First-principles data

With RPBE//r2SCAN+rVV10, we obtain for the reaction O-H* + O-BCl2* → (O)2BCl* + HCl (later ligand exchange; following O-H* + BCl3 → O-BCl2* + HCl; the grafted B is bonded to two O of the surface) on monoclinic HfO$_2$(001) bearing 7.6 bridging OH per nm² (hydroxylated) (computational cell spanning 1.06 nm^2) (remark: r2SCAN+rVV10 missed its lab check on barriers; a lower path may exist; the initial surface has a lower form; the products lie above the transition state; the saddle covers only part of the step) an activation energy of 0.41 eV.

With ωB97M-V//r2SCAN+rVV10, we obtain for the reaction AlCH3(g) + H* → AlH(CH3)* (insertion in a surface bond) at a surface N atom on H-covered GaN(000-1) (H on three top atoms in four, 1.05 nm² cell) (remark: not checked against measurements) a barrier height referenced to the adsorbed state of 1.16 eV, a TS energy vs. separated reactants of -0.44 eV and an energy barrier of the reverse step of 2.33 eV.

Calculations on the etch step (*Ge)Ge(OH)3 + HF(g) → *GeH + GeF(OH)3(g) (HF breaking the last Ge-Ge back bond; once the site has reacted with 2 H2O) on H-terminated Ge(100)-(2×1) (one H per dimer atom) (lateral cell size: 1.28 nm²) with rev-vdW-DF2//r2SCAN+rVV10 (remark: r2SCAN+rVV10 missed its lab check on barriers) yield an E$_{act}$ (adsorbed reactants → TS) of 1.81 eV and an E$_{TS}$ (relative to separated reactants) of 1.25 eV.

With r2SCAN+rVV10, we obtain for the etch step CCl4(g) → CCl3 (on 3 Ni) + Cl (on 3 Ni), where the CCl3 is held only through its Cl, with no bond from its C to the surface (CCl4 breaking its C-Cl bond) on clean Ni(111) slab (in-plane supercell area: 0.83 nm2) (remark: not checked against measurements; no saddle was found) an activation barrier relative to the initial state of 0.00 eV.

Calculations on the reaction O-H* + O-Hf(NEtMe)3* → (O)2Hf(NEtMe)2* + HNEtMe (later ligand exchange; following O-H* + Hf(NEtMe)4 → O-Hf(NEtMe)3* + HNEtMe; the grafted Hf is bonded to one O and one OH of the surface) on amorphous Ta$_2$O$_5$ with a surface OH concentration of 4.7 per nm² (1.27 nm² simulation cell) with RPBE//r2SCAN+rVV10 (remark: r2SCAN+rVV10 missed its lab check on barriers; may be largely strain; one patch of a glass that a learned potential made) yield a kinetic barrier, largest minimum-to-TS energy rise of 0.08 eV, a reverse activation energy from the adsorbed products of 1.19 eV and an overall energy barrier including desorption (largest rise from any state to a later one) of 0.08 eV.

With HSE06-D3(BJ)//r2SCAN+rVV10, we obtain for the reaction O-AlEt2* + N2O → O-AlEt(OEt)* + N2 (oxidant's insertion; following O-H* + AlEt3 → O-AlEt2* + C2H6; the grafted Al is bonded to one O and one OH of the surface) on α-cristobalite SiO2(101) with 4.9 single silanols per nm² (1.63 nm² cell) (remark: not checked against measurements) an E$_{act}$ (adsorbed reactants → TS) of 1.81 eV, an energy of the transition state with respect to the infinitely separated reactants of 1.56 eV, a reverse activation energy relative to the adsorbed products of 5.62 eV and an overall energy barrier including desorption (largest rise from any state to a subsequent one) of 1.81 eV.

Calculations on the etch step (*Ge)2(*SiH)Ge• + CH3Cl(g) → (*Ge)2(*SiH)GeCl + CH3(g) (the dangling bond taking Cl from CH3Cl) on (100)-oriented Si$_{0.5}$Ge$_{0.5}$ with a 2×1 surface whose dimer atoms each carry one H (lateral cell size: 1.22 nm²) with RPBE//r2SCAN+rVV10 (remark: r2SCAN+rVV10 missed its lab check on barriers; one random arrangement of the alloy; semilocal DFT tends to lower or remove radicals' barriers) yield an E$_{act}$ (adsorbed reactants → TS) of 0.32 eV, an E$_{TS}$ (relative to separated reactants) of 0.51 eV, a reverse activation energy relative to the adsorbed products of 0.29 eV and an overall energy barrier (largest increase from any state to a subsequent one, including desorption) of 0.51 eV.

Calculations on the ligand transfer F* + SiFCl3 → Cl* + SiF2Cl2, which hands Cl to a top La atom (originally bonded to 9 F) on LaF3(0001) (1.33 nm² cell) with r2SCAN+rVV10 (remark: this method missed its lab check on barriers; a lower path may exist; other bonds change too) yield an E(TS) − E(adsorbed state) of 0.44 eV, an E$_{TS}$ relative to the separated reactants of -0.34 eV and a reverse activation energy from the adsorbed products of 0.84 eV.

Calculations on the ligand transfer F* + CCl4 → Cl* + CFCl3, which hands Cl to a top Hf atom (originally bonded to 6 F) on amorphous HfF$_4$ (a-HfF$_4$) (in-plane supercell area: 1.39 nm2) with ωB97M-V//r2SCAN+rVV10 (remark: r2SCAN+rVV10 missed its lab check on barriers; one site of one small amorphous model; the saddle may be that of another motion) yield an E(TS) − E(adsorbed state) of 0.73 eV, an E$_{TS}$ relative to the separated reactants of 0.24 eV, a reverse activation energy from the adsorbed products of 0.55 eV and an overall barrier including desorption (largest rise from any state to a later one) of 0.73 eV.

Calculations on the reaction Si-O + HF → Si-F + H-O of one molecule with one Si-O bond in CaMgSi$_2$O$_6$ in non-crystalline form (for cleavage of one typical Si–O bond of length 1.67 Å, Si center bound to 4 O, departing O bound to 2 Si and 1 Ca, angles at O of 88° and 111° to the bond) with rev-vdW-DF2 on r2SCAN+rVV10 geometries (remark: barely checked against measurements; a learned potential made the glass; other bonds change too; probably about 0.2 eV too low, to judge by coupled cluster on molecules; the search is unsure in glasses with a metal; includes the molecule's move from another atom, where it may react more easily) yield an E$_{TS}$ − E(lowest state of the molecule beside the bond) of 1.07 eV.

With rev-vdW-DF2 on r2SCAN+rVV10 geometries, we obtain for the reaction As-As + HCl → As-Cl + H-As of one molecule with one As-As bond in amorphous As2Se3 (at the bond with the lowest transition state found) (remark: barely checked against measurements; a learned potential made the glass; probably about 0.2 eV too low, to judge by coupled cluster on molecules; a higher saddle may lie on the way) an E$_{TS}$ − E(lowest state of the molecule beside the bond) of 0.88 eV.

With r2SCAN+rVV10, we obtain for the reaction N-SiH(NH2)(NMe2)* + NH3 → N-SiH(NH2)2* + HNMe2 (co-reactant's ligand exchange; following N-H* + SiH(NMe2)3 → N-SiH(NMe2)2* + HNMe2 and then N-SiH(NMe2)2* + NH3 → N-SiH(NH2)(NMe2)* + HNMe2; the grafted Si is bonded to one NH of the surface) on β-Si$_3$N$_4$(0001) slab with 6.0 NH$_2$ and 6.0 NH surface sites per nm² (computational cell spanning 1.50 nm^2) (remark: this method missed its lab check on barriers) an E$_{act}$ (adsorbed reactants → TS) of 1.35 eV, an energy of the transition state with respect to the infinitely separated reactants of 0.99 eV and a reverse activation energy relative to the adsorbed products of 1.25 eV.

With rev-vdW-DF2//r2SCAN+rVV10, we obtain for the reaction SiHCl3(g) → SiHCl2* + Cl* (dissociative adsorption) at two top atoms that face each other across a trough (bare Si and bare Si) on Si(110) surface with all other surface sites capped by H (1.25 nm² simulation cell) (remark: r2SCAN+rVV10 missed its lab check on barriers) a barrier height referenced to the adsorbed state of 0.13 eV, a TS energy vs. separated reactants of -0.17 eV, an energy barrier of the reverse step of 2.06 eV and a max(E$_j$ − E$_i$) over all states i and later states j of the reaction path of 0.13 eV.

With HSE06-D3(BJ)//r2SCAN+rVV10, we obtain for the reaction N2H4(g) → N2H3* + H* (dissociative adsorption; N2H3 goes to the In atom and H to the N atom) at two bonded surface atoms (bare In and bare N) on clean (10-10) face of InN (1.61 nm² simulation cell) (remark: r2SCAN+rVV10 missed its lab check on barriers) a barrier height referenced to the adsorbed state of 0.64 eV, a TS energy vs. separated reactants of -1.18 eV and an energy barrier of the reverse step of 1.63 eV.

With r2SCAN+rVV10, we obtain for the reaction ZnEt2 → ZnEt* + Et* (dissociative adsorption) on clean (111) surface of Pd (1.05 nm² simulation cell) (remark: this method missed its lab check on barriers; no saddle was found; r2SCAN+rVV10's magnetism here may be an artefact) an activation barrier from the start of the path of 0.00 eV.

With rev-vdW-DF2//r2SCAN+rVV10, we obtain for the ligand transfer F* + SiCl(CH3)3 → Cl* + SiF(CH3)3, which hands Cl to a top Ga atom (originally bonded to 5 F) on five-coordinate site of GaF$_3$(01-12) (in-plane supercell area: 2.01 nm2) (remark: r2SCAN+rVV10 missed its lab check on barriers; a lower path may exist) an E(TS) − E(adsorbed state) of 0.58 eV, an E$_{TS}$ relative to the separated reactants of -0.47 eV and a reverse activation energy from the adsorbed products of 0.78 eV.

With RPBE//r2SCAN+rVV10, we obtain for the etch step HCl(g) → Cl (on 1 Zn) + H (on 1 S), with the surface's Zn-S parted (HCl splitting its H-Cl bond, starting over Zn and S) on bare zinc-blende ZnS(110) (lateral cell size: 1.22 nm²) (remark: not checked against measurements; a lower path may exist) an E$_{act}$ (adsorbed reactants → TS) of 0.58 eV, an E$_{TS}$ (relative to separated reactants) of 0.50 eV and an E$_a$ (reverse) of 0.28 eV.

Calculations on the etch step CH2F2(g) → CH2F (on 1 P) + F (on 1 Ga) (CH2F2 breaking its C-F bond) on bare GaP(110) (1.25 nm² cell) with rev-vdW-DF2//r2SCAN+rVV10 (remark: not checked against measurements) yield an E(TS) − E(adsorbed state) of 0.84 eV, an E$_{TS}$ relative to the separated reactants of 0.54 eV, an E$_b$,rev of 1.73 eV and a largest cumulative energy rise between any state and a later one on the reaction pathway of 0.84 eV.

Calculations on the reaction O-H* + ZnEt2 → O-ZnEt* + C2H6 (first ligand exchange) on chlorine-treated α-Al$_2$O$_3$(0001) carrying 5.1 terminal Cl/nm² and 5.1 bridging OH/nm² (1.37 nm² simulation cell) with RPBE//r2SCAN+rVV10 (remark: r2SCAN+rVV10 missed its lab check on barriers; a lower path may exist) yield a barrier height referenced to the adsorbed state of 1.15 eV, a TS energy vs. separated reactants of 2.06 eV, a barrier for the back reaction out of an intermediate of 3.28 eV and an overall energy barrier including desorption (largest rise from any state to a later one) of 2.06 eV.

Calculations on the reaction O-H* + WF6 → O-WF5* + HF (first ligand exchange) on monoclinic ZrO$_2$(001) bearing 7.5 bridging OH per nm² (hydroxylated) (computational cell spanning 1.07 nm^2) with r2SCAN+rVV10 (remark: this method missed its lab check on barriers) yield an E$_{act}$ (adsorbed reactants → TS) of 0.92 eV, an energy of the transition state with respect to the infinitely separated reactants of -0.65 eV, a reverse activation energy relative to the adsorbed products of 1.41 eV and an overall energy barrier including desorption (largest rise from any state to a subsequent one) of 0.92 eV.

With HSE06-D3(BJ)//r2SCAN+rVV10 with a ωB97M-V cluster correction, we obtain for the reaction SiHCl3(g) → SiCl3* + H* (dissociative adsorption; SiCl3 goes to the Sn atom and H to the Ge atom) at the two atoms of one dimer (bare Ge and bare Sn) on otherwise H-covered Ge(001) with a (2×1) reconstruction (2.56 nm² simulation cell) (remark: r2SCAN+rVV10 missed its lab check on barriers) a barrier height referenced to the adsorbed state of 1.11 eV, a TS energy vs. separated reactants of 0.51 eV, an energy barrier of the reverse step of 2.23 eV and a max(E$_j$ − E$_i$) over all states i and later states j of the reaction path of 1.11 eV.

With ωB97M-V//r2SCAN+rVV10, we obtain for the reaction O-Zr(NEtMe)3* + H2O → O-Zr(NEtMe)2(OH)* + HNEtMe (co-reactant's ligand exchange; following O-H* + Zr(NEtMe)4 → O-Zr(NEtMe)3* + HNEtMe; the grafted Zr is bonded to one O and one OH of the surface) on hydroxylated hexagonal La2O3(0001), with 10.0 OH per nm² (1.20 nm² cell) (remark: r2SCAN+rVV10 missed its lab check on barriers; a higher saddle may lie on the way; the barrier may be largely the molecule's release from another site; the saddle covers only a later part of the step) a barrier height referenced to the adsorbed state of -0.01 eV, a TS energy vs. separated reactants of -0.77 eV and an overall energy barrier including desorption (largest rise from any state to a later one) of 1.26 eV.

With RPBE//r2SCAN+rVV10, we obtain for the reaction NH3 → NH2* + H* (dissociative adsorption) on tungsten (110) surface with half a monolayer of oxygen adsorbed in three-fold hollows in a (2×1) pattern (1.13 nm² simulation cell) (remark: r2SCAN+rVV10 missed its lab check on barriers) a barrier height referenced to the adsorbed state of 1.21 eV, a TS energy vs. separated reactants of 0.68 eV and an energy barrier of the reverse step of 1.50 eV.

Calculations on the reaction AsH2C(CH3)3(g) + Cl* → AsHC(CH3)3* + HCl(g) (exchange with a surface group; the molecule's H atom bonds to the surface group's Cl atom, and the rest of the molecule stays on the surface) at a surface In atom on otherwise clean InP(111)A-2x2 (neighbouring P capped by H, 1.80 nm² simulation cell) with RPBE//r2SCAN+rVV10 (remark: not checked against measurements) yield a barrier height referenced to the adsorbed state of 1.26 eV, a TS energy vs. separated reactants of 1.18 eV, a reverse activation energy from the adsorbed products of 0.00 eV and an overall energy barrier including desorption (largest rise from any state to a later one) of 1.26 eV.

Calculations on the reaction H(g) + SiH2Cl* → SiH2* + HCl(g) (abstraction by a radical) at a surface Si atom on otherwise H-covered 4H-SiC(0001) (neighbouring Si capped by H, 0.98 nm² simulation cell) with rev-vdW-DF2//r2SCAN+rVV10 (remark: r2SCAN+rVV10 missed its lab check on barriers) yield a barrier height referenced to the adsorbed state of 0.20 eV, a TS energy vs. separated reactants of 0.17 eV, a reverse activation energy from the adsorbed products of 0.59 eV and an overall energy barrier including desorption (largest rise from any state to a later one) of 0.20 eV.

With HSE06-D3(BJ)//r2SCAN+rVV10, we obtain for the etch step CH3F(g) → CH3 (near the surface, with no covalent bond to it) + F (on 2 Mo) (CH3F breaking its C-F bond) on monolayer MoS2, with one top S in 16 missing (1.40 nm² cell) (remark: not checked against measurements) an E$_{act}$ (adsorbed reactants → TS) of 1.27 eV, an E$_{TS}$ (relative to separated reactants) of 1.03 eV, an E$_a$ (reverse) of 0.65 eV and an overall forward barrier (maximum energy rise between any two states in reaction order) of 1.27 eV.

Calculations on the reaction Si-H + HCl → Si-Cl + H2 of one molecule with one Si-H bond in amorphous hydrogenated silicon with 10 at.% hydrogen content (simulated as H$_{12}$Si$_{108}$) (for a typical Si–H bond of 1.5 Å, d(Si–H) = 1.50 Å and d(Si–Si) = 2.33, 2.35, 2.48 Å at the attacked Si, departing H coordinated to 1 Si) with PBE0-D3(BJ) on r2SCAN+rVV10 geometries (remark: barely checked against measurements; a learned potential made the glass; probably about 0.2 eV too low, to judge by coupled cluster on molecules) yield an E$_{TS}$ − E(lowest state of the molecule beside the bond) of 0.34 eV.

With HSE06-D3(BJ)//r2SCAN+rVV10, we obtain for the reaction NH3(g) + CH3* → NH2* + CH4(g) (exchange with a surface group; the molecule's H atom bonds to the surface group's C atom, and the rest of the molecule stays on the surface) at a surface Ga atom on otherwise clean GaN(10-10) surface with a lone Sc atom in the nearest same-kind top site that isn't bonded to the site (neighbouring N capped by H, 1.32 nm² simulation cell) (remark: not checked against measurements; the barrier may be largely the molecule's release from another site) a barrier height referenced to the adsorbed state of 1.64 eV, a TS energy vs. separated reactants of 0.04 eV and a reverse activation energy from the adsorbed products of 1.52 eV.

Calculations on the reaction Si-O + NH3 → Si-NH2 + H-O of one molecule with one Si-O bond in Y$_2$Si$_2$O$_7$ in non-crystalline form (one typical bond, r = 1.67 Å, θ(Si–O–Si) = 123°, nearest neighbors of attacked Si: 4 O, of leaving O: 2 Si) with r2SCAN+rVV10 (remark: barely checked against measurements; a learned potential made the glass; other bonds change too; probably about 0.2 eV too low, to judge by coupled cluster on molecules; the search is unsure in glasses with a metal; includes the molecule's move from another atom, where it may react more easily) yield an E$_{TS}$ − E(lowest state of the molecule beside the bond) of 0.59 eV.

With HSE06-D3(BJ)//r2SCAN+rVV10, we obtain for the reaction OH* + EtSH → SEt* + H2O (surface group's replacement) on amorphous InGaZnO4 with 6.9 OH per nm² (1.16 nm² cell) (remark: not checked against measurements; one patch of a glass that a learned potential made) an E$_{act}$ (adsorbed reactants → TS) of 0.29 eV, an energy of the transition state with respect to the infinitely separated reactants of -0.47 eV and a reverse activation energy relative to the adsorbed products of 0.40 eV.

Calculations on the reaction H* + H* → H2(g) (recombinative desorption) at two bonded surface atoms (C-H and C-H) on H-covered diamond(110) (1.07 nm² cell) with rev-vdW-DF2//r2SCAN+rVV10 (remark: r2SCAN+rVV10 missed its lab check on barriers; a spin crossing wasn't calculated; its electronic state is in doubt; the saddle may be that of another motion) yield an activation barrier of 4.17 eV and a reverse activation energy from the adsorbed products of 0.98 eV.

With r2SCAN+rVV10, we obtain for the reaction Cu(acac)2 → Cu(acac)* + acac* (dissociative adsorption) on clean (110) surface of Mo (1.12 nm² simulation cell) (remark: this method missed its lab check on barriers; a higher saddle may lie on the way; a lower path may exist; crowded by its periodic images; the saddle covers only a later part of the step; the saddle may be that of another motion) a barrier height referenced to the adsorbed state of 0.38 eV and a max(E$_j$ − E$_i$) over all states i and later states j of the reaction path of 0.38 eV.